First-principles data

* MoVSeTe3 (space group C2/m), 2D slab, 3-layer slab: DFT (LDA) (remark: doubtful) work function 5.41 eV
* Zr3NO (space group R-3), (0001) face, slab thickness = 5.2 Å: HISS work function 4.46 eV
* Ti3V, film with its surfaces parallel to the (110) planes, approximately 11 Å thick, with Ta on the outermost Ti sites: DFT (LDA) work function 4.05 eV
* MoAl2 (space group Cmcm), (001) surface, 7.3 Å film: DFT-PBEsol work function 4.41 eV
* Ni2SeTe2 (space group P-1), (001) face, slab thickness = 14.9 Å: DFT-PBEsol work function 4.73 eV
* IrCo2Cu2Al5 (space group C2/m), (010) surface, 4.0 Å film: BLYP work function 3.80 eV
* Ru2Ir3Zn (space group P4/mmm), (110) face, slab thickness = 5.7 Å: DFT (r2SCAN) work function 5.07 eV
* RuPdGa2 (space group Fm-3m), (110) face, slab thickness = 8.5 Å: BEEF-vdW work function 4.93 eV
* Ti2WCo3Ge3 (space group Amm2), (010) face, slab thickness = 20.9 Å: hybrid DFT (HSE06) (remark: doubtful) work function 3.89 eV
* PdAu2Sn4 (space group C2/m), (010) face, slab thickness = 4.2 Å: hybrid DFT (HSE06) work function 4.68 eV
* TiNb2C (space group P6_3/mmc), (10-10) face, slab thickness = 10.6 Å: hybrid DFT (HSE06) work function 3.28 eV
* Sc2PtPdGa4 (space group Amm2), (010) face, slab thickness = 8.4 Å: hybrid DFT (HSE06) work function 4.32 eV
* Y2Sb (space group P4/nmm), (100) surface, 4.4 Å film: DFT (r2SCAN) work function 3.27 eV
* NiCu8Ga6 (space group R-3), (10-11) face, slab thickness = 11.0 Å: HSEsol work function 4.60 eV
* In3Se4, sheet: BLYP work function 4.95 eV
* AuSn (space group Pnma), (001) face, slab thickness = 11.1 Å: HSEsol work function 4.28 eV
* Fe6Co2N, film with its surfaces parallel to the (101) planes, ~8 Å thick, indexed on the ordered crystal's axes: DFT (r2SCAN) work function 4.76 eV
* PtGaSi, (101) film, about 10 Å thick (on the ordered crystal's own axes), with Sn for the outermost Ga: hybrid DFT (HSE06) (remark: doubtful) work function 4.51 eV
* La5P4S (space group I4/mmm), (110) face, slab thickness = 11.9 Å: DFT-PBEsol work function 3.18 eV
* MgCu5, (110) film, about 10 Å thick ({311} on the underlying cubic axes), with Ag for the outermost Cu: hybrid DFT (HSE06) work function 4.17 eV
* TaW2Mo2 (space group R-3m), (0001) face, slab thickness = 4.6 Å: r2SCAN+SOC work function 3.87 eV
* Co8N (space group Fm-3m), (111) face, slab thickness = 16.4 Å: HISS (remark: doubtful: this k-mesh is coarse for a metal) work function 4.66 eV
* Ni2CuSb, film with its surfaces parallel to the (110) planes, approximately 10 Å thick, with Au on the outermost Cu sites: DFT-PBEsol work function 4.84 eV
* Mg3Ga (space group Pm-3m), (311) face, slab thickness = 11.7 Å: DFT (LDA) work function 3.39 eV